DFT (PBEsol) predicts that AgCuF6 (10-10) (R-3) (4.5 Å thin film) has a largest local magnetic moment (spin contribution) of 0.000 μB.
r2SCAN meta-GGA gives La3InSn3 (001) (C2/m) (14.7 Å thin film) a mean density of states in a window of roughly ±0.2 eV centred on E_F of 0.487 states/eV per atom.
DFT (PBEsol) gives Ga substituting for In in Sc2InSe (R-3m) (1 in 7) a mean density of states in a window of roughly ±0.4 eV centred on E_F of 0.503 states/eV per atom.
r2SCAN meta-GGA predicts that TiTa4Mn5 (110) (P4/mmm) (8.5 Å thin film) (remark: doubtful) has a WF of 4.76 eV.
r2SCAN meta-GGA gives HfNb2Ga2 (100) (P4/mbm) (14.0 Å thin film) a WF of 3.94 eV.
r2SCAN meta-GGA predicts that a two-dimensional crystal of Ga2Te5 (digallium pentatelluride) has a theoretical width of the largest electronic gap close to E_F of 1.145 eV and a theoretical HOMO-LUMO gap of 1.145 eV.
r2SCAN meta-GGA predicts that the neutral H_i defect in SnGe7Si4 (Pm) (24-atom supercell, referenced to the pure elements) (remark: doubtful) has an E_f of 1.53 eV.
HSE06 hybrid DFT predicts that Y4GeBiSe2 (P2/m) has a mean density of states in a window of roughly ±0.4 eV centred on E_F of 0.241 states/eV per atom.
r2SCAN meta-GGA gives the Hg_Au defect in Mg3Au2Zn (P4/mmm) (1 of 16 replaced) a substitution energy of 0.87 eV.
r2SCAN meta-GGA predicts that the (11-20) surface of Ag6Al (R-3) (3.8 Å film) (remark: doubtful) has a mean density of states in a window of roughly ±0.2 eV centred on E_F of 0.286 states/eV per atom.
r2SCAN meta-GGA predicts that the (010) surface of La3Pd3Ge (Imm2) (8.6 Å film) has a WF of 3.23 eV.
DFT (PBEsol) predicts that Ga4SeSTe4 (Cm) (remark: doubtful) has an orientationally averaged electronic relative permittivity ε_r,∞ of 9.992 and an isotropically averaged refractive index n(λ → ∞) of 3.161.
optB88-vdW gives Sc2TiZn6 (10-10) (P6/mmm) (19.2 Å thin film) a mean density of states in a window of roughly ±0.2 eV centred on E_F of 0.826 states/eV per atom, a degree of spin polarisation around E_F of -2.54 % and a largest local magnetic moment (spin contribution) of 0.616 μB.
DFT (PBEsol) gives the neutral V_Mn defect in MnCo3 (P-6m2) (36-atom supercell) (remark: doubtful) a mean density of states in a window of roughly ±0.4 eV centred on E_F of 1.305 states/eV per atom, a degree of spin polarisation around E_F of -7.54 %, a net μ_spin per cell of 24.72 μB and a largest local magnetic moment (spin contribution) of 1.540 μB.
DFT (PBEsol) gives ScPtPdNi (Pmmm) a mean density of states in a window of roughly ±0.4 eV centred on E_F of 0.854 states/eV per atom, a degree of spin polarisation around E_F of -17.00 % and a largest local magnetic moment (spin contribution) of 0.262 μB.
HSE06 hybrid DFT predicts that Fe8Al7Pt (Fd-3m) (far pair) has a mean density of states in a window of roughly ±0.4 eV centred on E_F of 0.259 states/eV per atom, a degree of spin polarisation around E_F of -12.49 %, a net μ_spin per cell of 36.03 μB and a largest local magnetic moment (spin contribution) of 2.538 μB.